- TaWRu$_{6}$ [P4/mmm, No. 123]: PET-OMAD-S (machine-learned potential) average volume per atom 14 Å³/atom
- ordered GaP$_{0.5}$As$_{0.5}$ [P3m1, No. 156], -1% biaxial strain in the (0001) plane: WC calculated direct gap E$_{g}$,dir 0.893 eV [experiment: GaP0.5As0.5 (alloy, F-43m): smallest direct gap 2.04 eV (polycrystal, 1e+17 carriers per cm³, 300 K, electroreflectance)]